Simulation summary

C15H11ClO2 (space group P-1, No. 2) was studied in r2SCAN+rVV10, where its chlorine 3p occupation number per atom equals 5.1 and its centroid of the occupied Cl 3p PDOS (E_VBM = 0) equals -3.27 eV.